First-principles data

Q: What does DFT-r2SCAN give for Cd2 Cs1 F6 Rb1 (P4/mmm)?
A: The energy above the hull (EAH) is 0.0 meV atom⁻¹, the cohesion energy is 3.61 eV/atom and the density is 5.27 g/cm3.

Task: estimate the r2SCAN+rVV10 result for B2 O6 Ti1 Tl2 (R-3m).
Answer: B–O nearest-neighbor distance 1.37 Å, Ti–O nearest-neighbor distance 1.95 Å and Tl–O nearest-neighbor distance 2.81 Å

Task: estimate the r2SCAN+rVV10 result for Ag1 Bi1 Sn2 Te4 (P2/m).
Answer: L* 83, a* 4, CIE 1976 b* coordinate -3 and CIELAB chroma 5

Q: What does DFT-r2SCAN give for Zr3Ir2CuZnGa2 (Amm2)?
A: The density of electronic states at ε<sub>F</sub> is 0.48 per eV per atom.

Task: estimate the DFT-r2SCAN result for Er1 O6 Re1 Sr2 (Fm-3m).
Answer: 11 component of the elastic stiffness tensor in Voigt notation 308 GPa, 12 component of the elastic stiffness tensor in Voigt notation 90.3 GPa and 44 component of the elastic stiffness tensor in Voigt notation 47.3 GPa

Q: What does DFT-r2SCAN give for Al1 Ir1 Ti2 (F-43m)?
A: The optical reflectivity R at 450 nm is 51 %, the optical reflectivity R at 550 nm is 60 %, the optical reflectivity R at 633 nm is 56 % and the optical reflectivity R at 650 nm is 56 %.

Task: estimate the DFT-r2SCAN result for Sc2 Si2 Ti1 (P4/mbm).
Answer: nearest-neighbour spacing d(Si–Si) 2.38 Å, Ti–Si nearest-neighbor distance 2.70 Å and Sc–Si nearest-neighbor distance 2.74 Å

Q: What does r2SCAN+rVV10 give for Au1 Cs1 O2 Rb2 (Pnma)?
A: The Bader partial charge averaged over Cs sites is 0.79 e, the Bader partial charge averaged over Rb sites is 0.79 e, the Bader partial charge averaged over Au sites is 0.06 e and the Bader partial charge averaged over O sites is -1.22 e.